DFT (LDA) run on Bi2MnSe4 [P-1], point defect Pb_Bi (7-fold site), 1/8 substitution (remark: not the ground state; doubtful: it includes the strain energy of another functional's geometry) finished: substitution energy = -0.43 eV
DFT-HSE06 run on tungsten diselenide, neutral point defect V_W in a sheet, 36-atom simulation cell (remark: doubtful) finished: net spin moment of the cell = 0.000 μB
DFT-PBE run on ordered Cd0.5Zn0.5S0.5Se0.5 [P3m1], neutral point defect V_Cd (next to 3 S and 1 Se), 32-atom host supercell, chemical potentials taken from the elemental phases (remark: doubtful) finished: formation energy = 3.33 eV
DFT-r2SCAN run on Ru3Mo [P6_3/mmc], (0001) slab, thickness t = 10.7 Å finished: density of states within about 0.2 eV of the Fermi level = 0.887 states/eV per atom
DFT-PBEsol run on cubic scandium nitride, (001) slab, thickness t = 9.0 Å (remark: doubtful: it includes the strain energy of another functional's geometry) finished: surface energy = 1.38 J/m2
DFT-PBEsol run on Cs2PtC2 [P-3m1], (11-20) surface, 8.4 Å film finished: ionization potential = 2.27 eV
DFT-PBE run on zirconium germanate [I4_1/a], (001) slab, thickness t = 10.5 Å finished: ionization potential = 7.45 eV
DFT-PBE run on ordered Zr0.5Ti0.5N [R-3m], (11-20) slab, thickness t = 6.3 Å finished: work function = 2.95 eV
DFT (LDA) run on indium monotelluride [R3m], 2D sheet, 3-layer slab finished: cleavage energy = 0.17 J/m2
SevenNet-0 (machine-learned potential) run on ordered Hf0.5Ti0.5CoSb [R3m], neutral point defect Hf_Sb (4-fold site), 24-atom host supercell, chemical potentials taken from the elemental phases finished: formation energy = 1.59 eV
DFT-PBEsol run on wurtzite AlN [P63mc], (10-10) surface, 5.4 Å film finished: ionization potential = 5.81 eV [measured: AlN (P63mc): ionisation energy 9.5 eV (air-exposed epitaxial film, unchanged after sputter and anneal, synchrotron ARUPS)]
PBE+D3(BJ) run on Mo2SSe3 [P3m1], neutral Mo vacancy (next to 3 S and 3 Se), 24-atom cell (remark: doubtful) finished: net spin moment of the cell = 0.376 μB, largest spin moment on one atom = 0.081 μB
vdW-DF-cx run on ordered Hf0.5Ti0.5O2 [P2_12_12], (010) slab, thickness t = 5.1 Å finished: ionization potential = 6.60 eV
DFT-PBEsol run on strontium disilicide [P-3m1] finished: lattice constant a = 3.961 Å, lattice constant c = 5.023 Å
DFT-PBE run on iron monoboride [Pnma], (001) slab, thickness t = 7.9 Å (remark: doubtful: it includes the strain energy of another functional's geometry) finished: surface energy = 2.73 J/m2
DFT-PBE run on NiAuSb2 [P-3m1] finished: lattice constant a = 4.212 Å, lattice constant c = 5.440 Å, density = 9.919 g/cm³, mean distance to the nearest neighbour = 2.686 Å, shortest distance between two atoms = 2.675 Å
PET-MAD-S 1.6 (machine-learned potential) run on ordered In0.75Ga0.25As0.5Sb0.5 [Pmm2] finished: bulk modulus = 50 GPa
DFT-r2SCAN run on AlOCl [Pmmn], sheet, 1 layer finished: ionization potential = 8.22 eV
DFT-PBEsol run on stannum indium sulfide [R3m], point defect P_S (next to 2 In and 1 Sn), 1/16 substitution finished: lattice constant a = 7.522 Å, lattice constant c = 18.50 Å, mean distance from the doped site to its 3 nearest neighbours = 2.604 Å, change in volume per atom = 0.183 %
DFT (LDA) run on ordered Sn0.25Ge0.25Si0.5O2 [C2] finished: formation energy = -2.41 eV/atom
DFT-PBE run on ordered Zn0.75Cd0.25Se [P-43m], point defect Mg_Cd, 1/4 substitution finished: lattice constant a = 5.843 Å, mean distance from the doped site to its 4 nearest neighbours = 2.573 Å, change in volume per atom = -0.666 %
DFT-PBEsol run on GaAl3As2SbP [Pm], neutral Ga-on-P antisite, 32-atom cell, from the pure elements finished: formation energy = 2.42 eV
TPSS run on AgAl3 [P4/mmm], neutral Al interstitial, under -1% of biaxial strain in the (001) plane, 32-atom cell finished: density of states within about 0.4 eV of the Fermi level = 0.307 states/eV per atom
LAK run on K2Ba3Sr3 [R3m] finished: calculated band gap = 0.00 eV